{"formula": "dried amorphous SiO2 substrate with exposed, strained silicon sites and 1.4 × 10¹⁴ free OH groups per cm²", "case": "C atom (in C2H6N; bonded to 3 H and N; one of 2 alike) of reacted Ta(NMe2)5 (split into C8H24N4Ta (on O) and C2H6N (on Si)), θ = 0.69 nm⁻²", "xc": "r2SCAN ΔSCF on r2SCAN+rVV10 geometries", "remark": "not checked against measurements; one small patch, and a learned potential made the glass; the surface is metastable, as it has a lower form; other products may be lower", "core-level C 1s binding-energy shift (relative to C bonded to 3 H and N in gaseous Ta(NMe2)5) [eV]": 1.02, "initial-state part of the C 1s shift (relative to C bonded to 3 H and N in gaseous Ta(NMe2)5) [eV]": 1.40, "final-state (screening) part of the C 1s shift (relative to C bonded to 3 H and N in gaseous Ta(NMe2)5) [eV]": -0.38}
{"formula": "uncovered (0001) face of ruthenium", "case": "C atom (in C14H16Ru; bonded to 3 H and C; one of 2 alike) of reacted Ru(EtCp)2 (split into C14H16Ru (on Ru) and 2 × H (on Ru)), θ = 0.99 nm⁻²", "xc": "RPBE ΔSCF on r2SCAN+rVV10 geometries", "remark": "not checked against measurements; other products may be lower; the hole is probably overscreened in this small cell; a charge-transfer final state, so the main line may lie higher", "core-level C 1s binding-energy shift (relative to C bonded to 3 H and C in gaseous Ru(EtCp)2, after adding the adsorbate-free surface's work function) [eV]": 0.15}
{"formula": "(-111)-oriented monoclinic HfO2 after surface hydroxylation (2.3 × 10¹⁴ terminal and 2.3 × 10¹⁴ bridging OH groups/cm²)", "case": "C atom (bonded to H, C and N; one of 2 alike) of intact adsorbed 1,3-dimethylimidazol-2-ylidene, θ = 0.76 nm⁻²", "xc": "PBEsol ΔSCF on r2SCAN+rVV10 geometries", "remark": "not checked against measurements", "core-level C 1s binding-energy shift (relative to C bonded to H, C and N in gaseous IMe) [eV]": 0.34}